Simulation summary

* STHs (O-O peroxide defect, q = +2) in a-In-Zn-O (In/Zn = 1/2), on atoms within a few Å of an O site at the top of the valence band, originally bonded to Zn at 1.91 Å, Zn at 2.00 Å, In at 2.11 Å, Zn at 2.40 Å: HSE06 (remark: a learned potential made the glass; not checked against measurements, and a related check on crystals missed; a single hole may be bound too weakly; one site in one model) effective electron–electron correlation energy U -0.55 eV
* interstitial oxygen in amorphous indium gallium zinc oxide (In:Ga:Zn = 1:1:4), at a site where it rests at charge 0 as a peroxide ion, with O bonded to Zn at 2.09 Å, Zn at 2.48 Å, In at 2.58 Å, and O bonded to Zn at 2.07 Å, In at 2.20 Å, In at 2.23 Å: DD-PBE0 (remark: a learned potential made the glass; not checked against measurements, and a related check on crystals missed; a single hole may be bound too weakly; one site in one model) effective electron–electron correlation energy U -0.28 eV
* interstitial molecular O2 in amorphous indium gallium oxide (In:Ga = 2:1), at a site beside a void where it rests at charge 0 as a triplet O2 molecule, with O bonded to In at 2.60 Å, and O bonded to In at 2.54 Å: HSE06 (relaxed in HSE06) (remark: a learned potential made the glass; not checked against measurements, and a related check on crystals missed; one site in one model; includes a lasting rearrangement of the glass) effective electron–electron correlation energy U -0.13 eV
* an interstitial O2 molecule in amorphous In-Ga oxide (In:Ga = 1:2), at a site beside a void where it rests at charge 0 as a triplet O2 molecule, with O bonded to no metal, and O bonded to no metal: HISS (remark: a learned potential made the glass; not checked against measurements, and a related check on crystals missed; one site in one model) effective electron–electron correlation energy U 1.01 eV